Simulation summary

According to PET-OMAD-S+D3(BJ) (machine-learned potential), Cu2O (Pn-3m) (-0.5% biaxial strain in the (001) plane) has an energy relative to the unstrained cell of -0.031 meV/atom and a mean in-plane stress, positive in tension of 0.080 GPa.

At the r²SCAN level, rock salt BaTe (Fm3̄m, no. 225) (-0.75% uniaxial strain parallel to [001]) shows an energy relative to the unstrained cell of 0.693 meV/atom and a uniaxial stress, positive in tension of -0.562 GPa.

At the CHGNet 0.3.0 (machine-learned potential) level, AlB2-type NbB2 (P6/mmm) (-1% biaxial strain in the (11-20) plane) shows an energy relative to the unstrained cell of 1.587 meV/atom and a mean in-plane stress, positive in tension of -2.297 GPa.

At the LDA level, AlBN₂ (Pm, no. 6) (+5.4% [010]/[100] shear strain) shows an energy relative to the unstrained cell of 2.767 meV/atom and a shear stress of 1.785 GPa.

At the PET-MAD-S 1.6 (machine-learned potential) level, wurtzite ZnTe (P63mc) (-1.2% biaxial strain in the (0001) plane) shows an energy relative to the unstrained cell of 2.674 meV/atom and a mean in-plane stress, positive in tension of -1.275 GPa.

According to PET-MAD-S 1.6+D3(BJ) (machine-learned potential), AlBNP (R3m, no. 160) (+1.5% [11̄00]/[0001] shear strain) has an energy relative to the unstrained cell of 0.637 meV/atom and a shear stress of 1.261 GPa.

At the Vashishta (force field) level, β-cristobalite SiO₂ (I4̄2d, no. 122) (+1% uniaxial strain parallel to [001]) shows an energy relative to the unstrained cell of 0.211 meV/atom and a uniaxial stress, positive in tension of 0.471 GPa.

At the PET-OMat-S (machine-learned potential) level, alpha-Sn (Fd3̄m, no. 227) (-0.8% equibiaxial strain in (110)) shows an energy relative to the unstrained cell of 1.019 meV/atom and a mean in-plane stress, positive in tension of -0.573 GPa.

At the GFN1-xTB (tight binding) level, 3C-SiC (-2% uniaxial strain parallel to [110]) shows an energy relative to the unstrained cell of 5.069 meV/atom and a uniaxial stress, positive in tension of -7.245 GPa.

According to MS2, Sn2GeSi (P-4m2) (+3% uniaxial strain along [001]) has an energy relative to the unstrained cell of 5.619 meV/atom and a uniaxial stress, positive in tension of 2.251 GPa.

At the PBE+D3(BJ) level, MgO (under biaxial strain of +2% in the (111) plane, other dimensions fixed) shows an energy relative to the unstrained cell of 9.166 meV/atom and a mean in-plane stress, positive in tension of 7.601 GPa.

According to PET-MAD-S 1.6 (machine-learned potential), RuO₂ (P4₂/mnm, no. 136) (+3% equibiaxial strain in (001)) has an energy relative to the unstrained cell of 21.02 meV/atom and a mean in-plane stress, positive in tension of 10.13 GPa.

According to WC, half-Heusler CoTiSb (F4̄3m, no. 216) (+2.4% equibiaxial strain in (001)) has an energy relative to the unstrained cell of 18.64 meV/atom and a mean in-plane stress, positive in tension of 7.125 GPa.

According to GFN1-xTB (tight binding), Al₃PAs₂ (P3m1, no. 156) (under biaxial strain of +2% in the (101̄0) plane, other dimensions fixed) has an energy relative to the unstrained cell of 8.142 meV/atom and a mean in-plane stress, positive in tension of 2.874 GPa.

At the MACE-MPA-0+D3(BJ) (machine-learned potential) level, rock-salt CaSe (Fm-3m) (+1% uniaxial strain along [001]) shows an energy relative to the unstrained cell of 0.896 meV/atom and a uniaxial stress, positive in tension of 1.096 GPa.

At the PBEsol+D3(BJ) level, BeCdSSe (P3m1) (-2.4% biaxial strain in the (0001) plane) shows an energy relative to the unstrained cell of 8.810 meV/atom and a mean in-plane stress, positive in tension of -2.944 GPa.